crystal & space group & system & theory & result \\
\hline
U3As4 & I-43d, #220 & Sb incorporated on the As sublattice, sublattice concentration 1/16 & rVV10 & density of states within about 0.4 eV of the Fermi level 1.696 states/eV per atom; spin polarisation near the Fermi level 79.50 %; net spin moment of the cell 23.91 μB; largest spin moment on one atom 1.801 μB \\
HfNi2Si2 & I4/mmm, #139 & Au incorporated on the Hf sublattice, sublattice concentration 1/5 & optPBE-vdW & density of states within about 0.4 eV of the Fermi level 0.538 states/eV per atom \\